Simulation summary

Co2Si2Zr (I4/mmm), cadmium incorporated on the cobalt sublattice, with 25% cadmium; r²SCAN; a-axis lattice constant 3.777 Å; cell length c 10.09 Å; average nearest-neighbor distance at the 4-coordinate dopant site 2.461 Å; per-atom volume change ΔV/V_0 8.345 %
Y3Cu2Ga7 (C2/m), Zn substituting for Ga (7-fold site), 1 in 21; r²SCAN; DOS near E_F (about ±0.4 eV) 0.323 states/eV per atom
Co4InS8(001) surface (F-43m), d_slab = 14.4 Å; HSE06; WF 6.1 eV
CaLaSi2, (001) film, about 13 Å thick (on the ordered crystal's own axes), with Ga for the outermost Si; OFR2; WF 4.0 eV
HfNb2Sb (Cmcm), (001) surface, 7.1 Å film; HLE17; WF 4.3 eV
palladosilicide (Pd2Si); HSE06; second-order elastic constant C44 112.0 GPa
MnAu9Ag2 (P4/mmm), neutral O interstitial, 24-atom cell; GGA-PBEsol (remark: not the ground state); DOS near E_F (about ±0.4 eV) 0.327 states/eV per atom; spin polarisation near the Fermi level -12.14 %; net spin magnetisation per cell 9.014 μ_B; maximum local spin moment 4.075 μ_B
HfRu3Sc2 (P4/mmm); r²SCAN; DOS near E_F (about ±0.4 eV) 0.650 states/eV per atom
ZnInSn (F-43m); WC (remark: doubtful: it includes the strain energy of another functional's geometry); formation energy per atom 0.1 eV per atom
Hg3Zn2Te5 (Cm), Se substituting for Te (site 4 of 5), 1 in 15; GGA-PBEsol; theoretical highest occupied to lowest unoccupied eigenvalue gap 0.000 eV
InNb5 (P4/mmm), neutral niobium vacancy defect (next to 14 Nb), 24-atom simulation cell; r²SCAN; mean outward displacement of first-shell atoms from the defect site 0.002 Å; maximum atomic displacement in the host lattice 0.055 Å
Ge2Ti2W(100) surface (P4/mbm), d_slab = 13.2 Å; r²SCAN; WF 4.3 eV
As2BaO8Pt (P-3), molybdenum incorporated on the arsenic sublattice, 1 of 6 replaced; r²SCAN; a-axis lattice constant 5.023 Å; cell length c 7.864 Å; average nearest-neighbor distance at the 4-coordinate dopant site 1.787 Å; per-atom volume change ΔV/V_0 1.829 %
GaPt4Si (P4/mmm), germanium incorporated on the gallium sublattice, 1 of 4 replaced; GGA-PBEsol; substitution energy 0.4 eV
Au2BiSn(001) surface (Pmmn), d_slab = 7.8 Å; v2-sregTM; theoretical band-gap energy 0.0 eV
Pb6S2Se3Te (P3m1), neutral lead vacancy defect (site 6 of 6), relative to the pure elements, supercell of 36 atoms; PET-MAD-S 1.6 (machine-learned potential); defect formation enthalpy ΔH_f 1.3 eV
V2Te3, Bi substituting for Te (site 1 of 3) in a sheet, 8.33% Bi; r²SCAN+SOC; DOS near E_F (about ±0.4 eV) 0.512 states/eV per atom
IrCoGe2 (P4/mmm), (110) surface, 6.2 Å film; GGA-PBEsol; net magnetization 0.1 μB per atom
Br6CoCs2Sc (P-3m1), neutral interstitial cesium, 30-atom simulation cell; B3LYP; theoretical largest eigenvalue gap in the neighborhood of the Fermi level 2.112 eV; theoretical highest occupied to lowest unoccupied eigenvalue gap 2.112 eV; net spin magnetisation per cell 5 μ_B; maximum local spin moment 1.867 μ_B
Ga2Ge4La3(010) surface (C2/m), d_slab = 8.5 Å; r²SCAN; DOS near E_F (about ±0.2 eV) 0.407 states/eV per atom
CdSe2Sn (P4/mmm); MACE-MPA-0 (machine-learned potential); mean atomic volume 26 A^3/atom
NiRu5(10-10) surface (R32), d_slab = 5.3 Å; PET-OMat-S (machine-learned potential); surface formation energy 3.0 J/m²
MgN2Zr(110) surface (I41/amd), d_slab = 4.7 Å; mTASK; IP 2.8 eV
Ti2Ta2C3 (C2/m), (001) surface, 10.4 Å film; r²SCAN+SOC; DOS near E_F (about ±0.2 eV) 0.460 states/eV per atom